| Compound | Space group | System | Method | Hole mass (harmonic mean over directions) [m_e] |
|---|---|---|---|---|
| SnHgSe2 | Cm | sheet, 2 layers | PBE+D3(BJ) | 1.649 |